Relaxed structures from a DFT study of these cases:
- a Ge dangling bond (backed by two Ge and one O) with Sb in place of the Ge near the interface of GeO2 on Ge(001)
- a Ge dangling bond (backed by two Ge and one O) near the interface of GeO2 on Ge(001)

They can include metastable forms and reference structures, such as a clean host or a free molecule. Learned potentials proposed many of the starting structures, and made any amorphous part.

A periodic cell (Ge123H5O63Sb, charge +1, net moment 1 μB), relaxed in r2SCAN:
192
Lattice="11.3532 0 0 0 11.3532 0 0.4811 -0.3806 28.5721" pbc="T T T"
O 5.02 4.818 0.109
H 4.375 9.268 0.061
O 5.803 0.55 0.589
O 3.169 2.822 0.829
O 8.584 8.225 0.792
H 11.158 5.422 1.021
Ge 7.219 1.362 1.304
Ge 2.04 7.429 1.271
Ge 9.769 9.47 1.301
Ge 1.976 1.644 1.44
Ge 4.29 4.022 1.51
Ge 10.19 4.353 1.522
Ge 3.875 9.16 1.482
Ge 7.458 7.104 1.652
Ge 2.951 5.635 2.747
Ge 0.206 8.39 2.651
Ge 3.065 11.171 2.705
Ge 8.615 11.188 2.65
Ge 0.185 2.748 2.758
Ge 5.925 2.78 2.833
Ge 5.745 8.351 2.861
Ge 8.752 5.588 3.023
Ge 10.079 1.259 4.088
Ge 1.531 9.874 4.143
Ge 4.499 1.25 4.155
Ge 1.561 4.195 4.189
Ge 7.197 9.859 4.166
Ge 7.268 4.164 4.313
Ge 4.406 6.903 4.276
Ge 10.225 7.043 4.258
Ge 3.031 2.723 5.54
Ge 8.716 2.684 5.608
Ge 2.967 8.418 5.585
Ge 8.687 8.455 5.574
Ge 0.122 11.25 5.593
Ge 5.822 5.54 5.717
Ge 0.213 5.585 5.69
Ge 5.863 11.251 5.666
Ge 1.576 1.329 6.966
Ge 10.111 4.137 7.026
Ge 7.28 7.023 7.01
Ge 4.408 9.817 7.016
Ge 10.076 9.845 7.045
Ge 7.293 1.305 7.064
Ge 4.405 4.099 7.071
Ge 1.617 7.005 7.08
Ge 2.984 -0.094 8.405
Ge 0.186 2.731 8.445
Ge 8.68 5.58 8.42
Ge 5.848 8.413 8.449
Ge 8.688 -0.104 8.51
Ge 5.855 2.711 8.481
Ge 3.02 5.562 8.499
Ge 0.152 8.414 8.465
Ge 7.273 4.179 9.848
Ge 1.596 9.842 9.843
Ge 4.394 1.296 9.853
Ge 10.133 1.325 9.889
Ge 1.577 4.14 9.895
Ge 4.463 6.988 9.892
Ge 10.081 6.978 9.867
Ge 7.245 9.823 9.899
Ge 0.205 -0.113 11.298
Ge 5.781 -0.118 11.293
Ge 3.008 2.717 11.315
Ge 8.712 2.795 11.268
Ge 5.867 5.554 11.322
Ge 11.499 5.567 11.302
Ge 3.024 8.436 11.275
Ge 8.666 8.385 11.315
Ge 7.205 1.394 12.576
Ge 1.593 7.011 12.65
Ge 4.413 4.154 12.731
Ge 10.136 9.806 12.678
Ge 1.623 1.273 12.75
Ge 10.108 4.167 12.768
Ge 7.264 6.96 12.764
Ge 4.39 9.834 12.774
Ge 8.631 -0.04 13.89
Ge 5.83 2.716 14.138
Ge 11.572 2.716 14.139
Ge 2.967 5.6 14.11
Ge 11.584 8.391 14.138
Ge 8.711 5.594 14.234
Ge 5.792 8.368 14.164
Ge 2.999 -0.114 14.287
Ge 7.326 9.858 15.32
Ge 10.066 1.234 15.371
Ge 7.225 4.144 15.557
Ge 1.616 4.167 15.553
Ge 4.277 7.024 15.626
Ge 10.248 6.958 15.621
Ge 4.529 1.255 15.662
Ge 1.558 9.784 15.721
Ge 9.179 8.94 16.581
Ge 10.894 10.77 16.74
Ge 8.861 2.805 16.782
Ge 3.34 3.037 16.92
Ge 5.644 5.46 16.904
Ge 6.025 11.107 16.91
O 9.902 4.17 17.128
Ge 2.933 8.395 17.28
Sb 11.435 5.325 17.44
O 4.502 4.247 17.534
H 6.895 0.591 17.844
O 6.386 6.436 18.195
O 8.401 8.839 18.188
O 10.854 0.182 18.355
O 8.462 2.095 18.358
O 2.515 2.485 18.392
Ge 4.69 9.71 18.399
O 2.002 7.394 18.515
O 3.974 11.092 19.245
O 10.658 7.506 19.372
O 6.816 3.929 19.581
Ge 9.183 8.434 19.693
O 5.487 8.732 19.655
O 1.125 9.727 19.677
Ge 8.295 2.999 19.838
Ge 6.358 7.22 19.768
Ge 0.952 7.996 19.812
Ge 11.108 10.804 19.913
Ge 2.659 2.955 20.072
O 9.752 3.926 20.096
O 3.912 4.147 20.27
O 1.194 3.786 20.503
O 7.954 7.492 20.474
O 9.73 9.882 20.517
Ge 5.56 4.4 20.732
Ge 4.013 0.224 20.912
O 11.544 0.733 20.974
O 5.663 6.128 20.959
O 2.905 1.555 21.076
O 8.096 1.928 21.198
O 5.649 0.701 21.312
Ge 11.01 3.878 21.316
O 1.269 7.566 21.472
O 3.534 10.217 21.88
Ge 6.609 1.906 22.128
O 10.883 5.428 22.063
O 5.916 3.517 22.199
O 10.725 2.743 22.6
O 5.706 8.402 22.577
Ge 11.262 1.084 22.664
Ge 0.433 6.718 22.778
O 10.067 -0.017 23.241
Ge 4.44 9.486 23.176
O 3.429 2.822 23.609
O 10.458 7.558 23.602
O 1.308 0.96 23.705
O 7.721 6.411 23.705
O 7.008 1.511 23.759
Ge 6.131 7.166 23.773
O 1.714 6.239 23.874
H 3.95 3.53 24.007
O 4.686 6.132 23.959
O 3.234 8.617 24.092
O 5.038 10.82 24.139
Ge 3.196 6.928 24.537
Ge 2.127 2.223 24.599
Ge 9.256 6.721 24.603
O 7.939 10.337 24.628
Ge 6.575 0.081 24.654
Ge 9.538 -0.29 24.893
O 1.02 3.539 24.886
O 10.073 5.246 25.086
O 6.043 8.229 25.178
O 10.498 9.77 25.546
H 9.518 0.961 25.745
O 2.829 1.509 26.032
Ge 11.258 4.304 25.971
O 8.754 7.619 26.035
O 6.425 0.662 26.299
O 3.093 6.702 26.272
Ge 7.109 8.007 26.53
O 1.719 10.171 26.482
O 10.393 3.001 26.781
O 0.455 7.72 26.916
Ge 11.538 9.44 26.881
Ge 2.669 0.139 27.084
O 0.867 5.097 27.212
O 6.399 6.603 27.284
Ge 1.743 6.621 27.412
O 6.926 9.444 27.512
O 4.205 10.756 27.49
O 8.134 4.353 27.643
Ge 5.946 10.921 27.561
Ge 9.368 3.221 28.198
Ge 6.96 5.405 28.432
O 10.813 9.917 28.409
O 1.785 0.641 28.511
O 8.611 1.651 28.51

A periodic cell (Ge123H5O63Sb, charge +1, net moment 1 μB), relaxed in r2SCAN:
192
Lattice="11.3532 0 0 0 11.3532 0 0.4811 -0.3806 28.5721" pbc="T T T"
O 4.987 4.805 0.095
H 4.353 9.217 0.067
O 5.767 0.494 0.668
O 3.148 2.799 0.815
O 8.561 8.201 0.777
H 11.127 5.389 1
Ge 7.199 1.342 1.326
Ge 2.009 7.422 1.275
Ge 9.742 9.45 1.295
Ge 1.95 1.627 1.429
Ge 4.263 4.006 1.5
Ge 10.164 4.328 1.525
Ge 3.848 9.137 1.49
Ge 7.433 7.086 1.645
Ge 0.175 8.379 2.644
Ge 8.598 11.165 2.646
Ge 2.925 5.614 2.73
Ge 3.038 11.157 2.69
Ge 0.166 2.725 2.752
Ge 5.9 2.774 2.823
Ge 5.722 8.329 2.856
Ge 8.726 5.573 3.013
Ge 4.474 1.237 4.141
Ge 10.058 1.237 4.084
Ge 1.507 9.859 4.134
Ge 1.538 4.178 4.181
Ge 7.175 9.838 4.16
Ge 7.245 4.149 4.306
Ge 4.378 6.882 4.267
Ge 10.201 7.025 4.25
Ge 3.008 2.704 5.517
Ge 8.689 2.666 5.59
Ge 2.943 8.401 5.566
Ge 8.664 8.435 5.554
Ge 0.102 11.232 5.579
Ge 5.837 11.236 5.642
Ge 5.797 5.522 5.7
Ge 0.185 5.564 5.67
Ge 1.557 1.313 6.95
Ge 7.263 1.289 7.049
Ge 10.087 4.114 7.012
Ge 7.257 7.005 6.992
Ge 4.386 9.804 6.998
Ge 10.054 9.823 7.029
Ge 4.38 4.079 7.053
Ge 1.588 6.986 7.062
Ge 2.963 -0.108 8.377
Ge 0.169 2.711 8.418
Ge 8.653 5.557 8.388
Ge 5.827 8.399 8.416
Ge 11.48 8.392 8.438
Ge 5.821 2.69 8.458
Ge 2.994 5.543 8.463
Ge 8.664 11.232 8.472
Ge 4.357 1.283 9.848
Ge 7.247 4.155 9.82
Ge 10.054 6.95 9.842
Ge 1.577 9.823 9.812
Ge 10.113 1.301 9.857
Ge 1.561 4.12 9.871
Ge 4.434 6.974 9.851
Ge 7.225 9.811 9.868
Ge 8.696 2.769 11.219
Ge 3.004 8.42 11.227
Ge 5.762 -0.134 11.252
Ge 11.536 -0.138 11.256
Ge 2.97 2.705 11.316
Ge 5.826 5.532 11.265
Ge 11.483 5.542 11.257
Ge 8.64 8.367 11.27
Ge 7.195 1.374 12.536
Ge 1.582 6.984 12.602
Ge 10.142 9.762 12.641
Ge 1.555 1.255 12.75
Ge 10.087 4.143 12.721
Ge 4.399 4.152 12.721
Ge 7.212 6.944 12.696
Ge 4.366 9.823 12.727
Ge 8.61 -0.097 13.814
Ge 5.855 2.718 14.096
Ge 2.939 5.606 14.086
Ge 8.706 5.608 14.118
Ge 0.242 8.345 14.108
Ge 5.741 8.335 14.102
Ge 2.979 -0.129 14.232
Ge 11.525 2.739 14.161
Ge 7.331 9.781 15.235
Ge 10.089 1.089 15.337
Ge 7.169 4.293 15.484
Ge 4.483 1.301 15.578
Ge 1.591 4.193 15.574
Ge 10.213 6.902 15.561
Ge 4.214 7.066 15.616
Ge 1.599 9.736 15.685
Ge 9.165 8.87 16.544
Ge 10.934 10.635 16.689
Ge 6.009 11.114 16.73
Ge 3.338 3.06 16.906
O 7.979 3.495 16.884
Ge 5.582 5.525 16.856
Ge 8.64 1.912 17.175
H 7.113 0.794 17.326
Sb 11.254 5.222 17.307
Ge 2.975 8.444 17.306
O 4.543 4.23 17.51
O 6.429 6.412 18.15
O 8.428 8.814 18.168
O 10.84 0.102 18.279
O 2.564 2.441 18.373
Ge 4.782 9.788 18.431
O 2.136 7.452 18.598
O 8.708 1.784 18.906
O 4.153 -0.163 19.29
O 10.742 7.516 19.324
O 5.615 8.773 19.619
O 6.791 3.812 19.662
Ge 6.415 7.218 19.709
Ge 9.241 8.396 19.66
O 1.154 9.777 19.684
Ge 1.012 8.039 19.832
Ge 11.1 10.812 19.883
Ge 2.65 2.96 20.041
Ge 8.295 3.008 20.097
O 9.706 4.024 20.166
O 3.894 4.159 20.246
O 1.166 3.804 20.375
O 8.019 7.427 20.423
O 9.747 9.855 20.491
Ge 5.527 4.431 20.744
O 11.475 0.782 20.916
O 5.65 6.164 20.882
Ge 4.07 0.307 20.967
O 2.866 1.564 21.061
Ge 11.049 3.941 21.299
O 5.657 0.89 21.413
O 1.284 7.66 21.512
O 8.1 2.155 21.597
O 3.613 10.255 21.875
O 10.958 5.491 22.04
O 5.815 3.693 22.302
Ge 6.519 2.089 22.35
Ge 11.281 1.115 22.63
O 10.83 2.8 22.586
O 5.737 8.428 22.601
Ge 0.473 6.77 22.807
O 10.071 0.041 23.222
Ge 4.475 9.515 23.2
O 3.425 2.818 23.607
O 10.489 7.576 23.644
O 1.329 0.95 23.664
O 7.751 6.441 23.724
Ge 6.165 7.203 23.809
O 1.759 6.256 23.877
O 6.8 1.7 24
H 3.922 3.55 23.993
O 4.718 6.174 23.994
O 3.251 8.647 24.092
O 5.028 10.853 24.179
Ge 2.131 2.199 24.599
Ge 9.284 6.729 24.636
Ge 3.224 6.963 24.563
O 7.92 10.466 24.592
Ge 6.528 0.154 24.755
Ge 9.535 -0.215 24.879
O 1.023 3.505 24.918
O 10.09 5.236 25.082
O 6.092 8.277 25.203
O 10.447 9.815 25.545
H 9.552 1.042 25.723
O 2.853 1.458 26.007
Ge 11.258 4.29 25.991
O 8.777 7.621 26.07
O 3.095 6.742 26.294
O 6.403 0.635 26.424
O 1.684 10.166 26.461
Ge 7.129 7.994 26.57
O 10.382 2.994 26.797
O 11.784 7.718 26.862
Ge 11.499 9.439 26.862
Ge 2.653 0.111 27.083
O 0.874 5.103 27.209
O 6.4 6.565 27.251
Ge 1.723 6.643 27.412
O 4.171 10.7 27.517
O 8.111 4.323 27.645
O 6.932 9.411 27.575
Ge 5.911 10.86 27.644
Ge 9.34 3.191 28.209
Ge 6.936 5.378 28.428
O 10.792 9.895 28.402
O 1.757 0.638 28.492
O 8.575 1.62 28.511

A periodic cell (Ge123H5O63Sb, charge +2), relaxed in r2SCAN:
192
Lattice="11.3532 0 0 0 11.3532 0 0.4811 -0.3806 28.5721" pbc="T T T"
H 4.383 9.258 0.05
O 5.022 4.814 0.103
O 5.807 0.54 0.59
O 3.169 2.82 0.831
O 8.585 8.225 0.791
H 11.163 5.422 1.018
Ge 7.22 1.362 1.29
Ge 2.037 7.423 1.253
Ge 9.771 9.471 1.287
Ge 1.973 1.642 1.429
Ge 4.292 4.022 1.501
Ge 10.189 4.353 1.504
Ge 3.875 9.154 1.468
Ge 7.458 7.099 1.637
Ge 0.21 8.387 2.645
Ge 8.618 11.19 2.647
Ge 2.949 5.639 2.744
Ge 3.068 11.166 2.696
Ge 0.182 2.749 2.75
Ge 5.928 2.776 2.832
Ge 5.746 8.35 2.853
Ge 8.753 5.584 3.013
Ge 4.5 1.246 4.142
Ge 10.082 1.258 4.08
Ge 1.533 9.872 4.133
Ge 1.561 4.194 4.176
Ge 10.225 7.04 4.244
Ge 7.198 9.859 4.152
Ge 7.27 4.162 4.305
Ge 4.41 6.902 4.267
Ge 3.032 2.722 5.538
Ge 8.719 2.682 5.608
Ge 2.968 8.418 5.583
Ge 8.688 8.452 5.572
Ge 0.125 11.248 5.59
Ge 5.823 5.54 5.715
Ge 0.215 5.587 5.686
Ge 5.864 11.247 5.665
Ge 1.577 1.327 6.96
Ge 10.116 4.137 7.018
Ge 7.282 7.021 7.004
Ge 4.41 9.815 7.01
Ge 10.076 9.845 7.037
Ge 7.292 1.304 7.057
Ge 4.407 4.099 7.064
Ge 1.618 7.004 7.074
Ge 2.985 -0.095 8.408
Ge 0.189 2.729 8.448
Ge 8.684 5.579 8.422
Ge 8.689 -0.106 8.513
Ge 5.855 2.711 8.484
Ge 3.021 5.56 8.501
Ge 0.153 8.415 8.468
Ge 5.849 8.412 8.452
Ge 7.275 4.179 9.845
Ge 1.595 9.843 9.841
Ge 4.394 1.296 9.852
Ge 10.133 1.324 9.887
Ge 1.579 4.139 9.894
Ge 4.462 6.988 9.89
Ge 10.084 6.978 9.863
Ge 7.246 9.822 9.897
Ge 0.205 -0.111 11.309
Ge 5.781 -0.117 11.299
Ge 3.008 2.715 11.326
Ge 8.713 2.795 11.277
Ge 5.87 5.556 11.327
Ge 11.502 5.567 11.31
Ge 3.023 8.436 11.284
Ge 8.668 8.382 11.321
Ge 7.208 1.389 12.578
Ge 4.42 4.153 12.73
Ge 1.596 7.01 12.654
Ge 10.143 9.796 12.679
Ge 1.621 1.275 12.759
Ge 10.111 4.167 12.77
Ge 7.265 6.962 12.767
Ge 4.389 9.836 12.776
Ge 8.631 -0.052 13.897
Ge 2.975 5.599 14.121
Ge 5.836 2.715 14.151
Ge 11.572 2.723 14.164
Ge 8.715 5.595 14.245
Ge 5.791 8.369 14.175
Ge 11.587 8.384 14.154
Ge 2.998 -0.113 14.3
Ge 7.319 9.86 15.33
Ge 10.061 1.228 15.37
Ge 1.616 4.185 15.566
Ge 7.227 4.152 15.563
Ge 4.275 7.032 15.632
Ge 10.246 6.956 15.635
Ge 4.53 1.257 15.666
Ge 1.557 9.785 15.727
Ge 9.172 8.942 16.596
Ge 8.852 2.792 16.793
Ge 10.89 10.773 16.753
Ge 3.341 3.043 16.933
Ge 5.647 5.469 16.921
Ge 6.02 11.11 16.926
O 9.963 4.113 17.069
Ge 2.928 8.396 17.297
O 4.507 4.251 17.535
Sb 11.427 5.321 17.474
H 6.894 0.595 17.855
O 6.383 6.45 18.205
O 8.397 8.838 18.199
O 10.85 0.187 18.361
O 8.455 2.1 18.369
O 2.521 2.484 18.399
Ge 4.685 9.714 18.419
O 1.987 7.387 18.51
O 3.972 -0.252 19.251
O 10.654 7.505 19.371
O 6.819 3.942 19.589
Ge 9.183 8.434 19.706
O 5.488 8.738 19.667
O 1.123 9.726 19.66
Ge 6.356 7.225 19.786
Ge 0.947 7.997 19.818
Ge 8.293 3.007 19.852
Ge 11.111 10.806 19.92
Ge 2.66 2.959 20.081
O 9.758 3.928 20.083
O 3.916 4.148 20.265
O 1.193 3.797 20.489
O 7.955 7.493 20.486
O 9.734 9.882 20.524
Ge 5.559 4.403 20.744
Ge 4.013 0.233 20.922
O 11.549 0.734 20.977
O 5.656 6.132 20.969
O 2.899 1.559 21.084
O 8.098 1.938 21.21
O 5.649 0.713 21.309
Ge 11.013 3.885 21.312
O 1.268 7.576 21.476
O 3.534 10.22 21.88
O 10.882 5.438 22.049
Ge 6.608 1.911 22.138
O 5.916 3.522 22.209
O 10.731 2.751 22.595
O 5.702 8.403 22.573
Ge 11.26 1.089 22.667
Ge 0.428 6.722 22.779
O 10.058 -0.006 23.238
Ge 4.438 9.486 23.176
O 3.435 2.815 23.606
O 10.452 7.56 23.599
O 1.304 0.959 23.708
O 7.717 6.41 23.701
O 7.007 1.513 23.767
Ge 6.128 7.165 23.767
O 1.708 6.24 23.875
H 3.96 3.52 24.006
O 4.682 6.131 23.954
O 3.23 8.617 24.09
O 5.035 10.821 24.139
Ge 3.194 6.927 24.531
Ge 2.132 2.221 24.596
Ge 9.251 6.721 24.598
O 7.936 10.335 24.632
Ge 6.572 0.08 24.656
Ge 9.534 -0.288 24.89
O 1.029 3.542 24.879
O 10.074 5.245 25.077
O 6.037 8.23 25.172
O 10.5 9.77 25.536
H 9.516 0.958 25.749
O 2.83 1.506 26.031
Ge 11.258 4.303 25.957
O 8.75 7.615 26.034
O 6.418 0.661 26.301
O 3.089 6.703 26.268
Ge 7.106 8.008 26.52
O 1.724 10.16 26.485
O 10.395 2.997 26.768
O 11.796 7.718 26.924
Ge 11.535 9.44 26.871
Ge 2.668 0.136 27.078
O 0.859 5.093 27.209
O 6.39 6.606 27.278
Ge 1.735 6.617 27.396
O 6.919 9.439 27.513
O 4.2 10.758 27.51
O 8.133 4.351 27.63
Ge 5.943 10.916 27.558
Ge 9.368 3.22 28.178
Ge 6.959 5.404 28.413
O 10.81 9.921 28.402
O 1.78 0.64 28.505
O 8.61 1.651 28.501

A periodic cell (Ge123H5O63Sb, charge +2), relaxed in r2SCAN:
192
Lattice="11.3532 0 0 0 11.3532 0 0.4811 -0.3806 28.5721" pbc="T T T"
O 4.998 4.794 0.09
H 4.367 9.206 0.054
O 5.779 0.481 0.663
O 3.145 2.803 0.821
O 8.564 8.203 0.78
H 11.139 5.39 0.997
Ge 7.203 1.339 1.308
Ge 2.01 7.414 1.251
Ge 9.747 9.45 1.282
Ge 1.951 1.62 1.417
Ge 4.268 4.005 1.491
Ge 10.171 4.326 1.505
Ge 3.855 9.128 1.474
Ge 7.436 7.078 1.631
Ge 0.187 8.371 2.641
Ge 8.605 11.168 2.649
Ge 0.164 2.721 2.744
Ge 2.925 5.619 2.731
Ge 3.048 11.147 2.683
Ge 5.905 2.766 2.824
Ge 5.729 8.326 2.852
Ge 8.735 5.564 3.004
Ge 4.478 1.229 4.13
Ge 10.062 1.238 4.081
Ge 1.512 9.857 4.125
Ge 1.54 4.171 4.166
Ge 10.203 7.023 4.236
Ge 7.18 9.837 4.15
Ge 7.249 4.15 4.297
Ge 4.382 6.884 4.262
Ge 3.014 2.698 5.521
Ge 8.693 2.666 5.596
Ge 2.945 8.401 5.571
Ge 8.673 8.43 5.559
Ge 0.107 11.23 5.582
Ge 5.843 11.228 5.647
Ge 5.8 5.522 5.7
Ge 0.194 5.556 5.668
Ge 1.559 1.312 6.949
Ge 7.262 1.29 7.045
Ge 4.383 4.081 7.049
Ge 10.092 4.116 7.009
Ge 7.259 7.004 6.988
Ge 4.385 9.806 6.999
Ge 10.056 9.826 7.026
Ge 1.586 6.987 7.058
Ge 2.964 -0.109 8.39
Ge 0.174 2.71 8.427
Ge 8.657 5.558 8.395
Ge 5.832 8.398 8.421
Ge 11.48 8.39 8.444
Ge 5.823 2.69 8.469
Ge 2.999 5.541 8.472
Ge 8.666 11.232 8.478
Ge 7.245 4.161 9.824
Ge 10.052 6.955 9.843
Ge 1.571 9.825 9.817
Ge 4.354 1.29 9.854
Ge 10.109 1.306 9.86
Ge 1.561 4.123 9.876
Ge 4.435 6.979 9.853
Ge 7.222 9.816 9.869
Ge 8.694 2.77 11.23
Ge 3.004 8.42 11.237
Ge 5.759 -0.13 11.262
Ge 11.532 -0.137 11.263
Ge 2.97 2.709 11.331
Ge 5.83 5.537 11.28
Ge 11.479 5.546 11.267
Ge 8.638 8.375 11.277
Ge 7.188 1.381 12.545
Ge 1.576 6.989 12.607
Ge 10.135 9.768 12.648
Ge 4.397 4.16 12.732
Ge 10.078 4.152 12.728
Ge 7.213 6.958 12.703
Ge 4.364 9.825 12.732
Ge 1.548 1.262 12.76
Ge 8.598 -0.095 13.827
Ge 5.855 2.726 14.113
Ge 2.93 5.61 14.098
Ge 8.706 5.619 14.133
Ge 5.735 8.339 14.114
Ge 0.241 8.353 14.116
Ge 2.975 -0.125 14.238
Ge 11.513 2.744 14.168
Ge 7.32 9.786 15.249
Ge 10.086 1.089 15.342
Ge 7.174 4.304 15.501
Ge 4.479 1.301 15.584
Ge 1.575 4.208 15.591
Ge 10.22 6.912 15.581
Ge 4.21 7.067 15.62
Ge 1.602 9.738 15.692
Ge 9.158 8.877 16.556
Ge 10.934 10.637 16.697
Ge 6.003 11.121 16.747
Ge 3.328 3.061 16.914
O 8.02 3.523 16.887
Ge 5.578 5.53 16.87
Ge 8.662 1.931 17.188
H 7.106 0.801 17.332
Sb 11.252 5.244 17.319
Ge 2.971 8.44 17.314
O 4.536 4.231 17.506
O 6.41 6.428 18.16
O 8.423 8.818 18.177
O 10.836 0.106 18.283
O 2.559 2.439 18.378
Ge 4.772 9.793 18.446
O 2.11 7.426 18.573
O 8.693 1.784 18.913
O 4.143 -0.154 19.294
O 10.73 7.5 19.318
O 5.608 8.783 19.632
O 6.791 3.828 19.666
Ge 6.404 7.225 19.726
Ge 9.236 8.392 19.668
O 1.151 9.758 19.651
Ge 1.001 8.023 19.823
Ge 11.108 10.803 19.882
Ge 2.649 2.967 20.045
Ge 8.29 3.017 20.104
O 9.711 4.021 20.158
O 3.895 4.165 20.238
O 1.165 3.816 20.367
O 8.011 7.428 20.431
O 9.758 9.845 20.496
Ge 5.523 4.436 20.751
O 11.497 0.766 20.915
O 5.642 6.169 20.895
Ge 4.067 0.316 20.973
O 2.864 1.575 21.068
Ge 11.05 3.94 21.298
O 5.656 0.894 21.415
O 1.277 7.656 21.503
O 8.098 2.166 21.603
O 3.607 10.263 21.877
O 10.95 5.486 22.042
O 5.808 3.695 22.307
Ge 6.515 2.094 22.354
Ge 11.29 1.106 22.626
O 10.839 2.791 22.578
O 5.734 8.432 22.594
Ge 0.468 6.768 22.803
O 10.075 0.032 23.212
Ge 4.471 9.518 23.197
O 3.437 2.805 23.606
O 10.486 7.576 23.641
O 1.33 0.942 23.669
O 7.747 6.439 23.716
Ge 6.162 7.201 23.795
O 1.752 6.257 23.875
O 6.801 1.701 24.002
H 3.93 3.542 23.988
O 4.715 6.171 23.984
O 3.247 8.647 24.087
O 5.025 10.85 24.185
Ge 2.138 2.193 24.593
Ge 9.28 6.725 24.625
Ge 3.222 6.962 24.551
O 7.919 10.462 24.588
Ge 6.528 0.152 24.749
Ge 9.534 -0.216 24.867
O 1.037 3.509 24.908
O 10.088 5.232 25.075
O 6.086 8.272 25.194
O 10.445 9.816 25.543
H 9.551 1.042 25.708
O 2.853 1.455 26.008
Ge 11.262 4.286 25.972
O 8.775 7.612 26.066
O 3.094 6.744 26.285
O 6.405 0.632 26.421
O 1.695 10.146 26.465
Ge 7.126 7.99 26.555
O 10.392 2.986 26.782
O 11.771 7.714 26.871
Ge 11.5 9.437 26.852
Ge 2.656 0.102 27.074
O 0.869 5.096 27.203
O 6.395 6.565 27.248
Ge 1.718 6.636 27.389
O 4.172 10.7 27.534
O 8.117 4.317 27.632
O 6.929 9.4 27.572
Ge 5.915 10.854 27.634
Ge 9.348 3.186 28.187
Ge 6.942 5.374 28.408
O 10.799 9.896 28.399
O 1.76 0.629 28.487
O 8.585 1.617 28.504
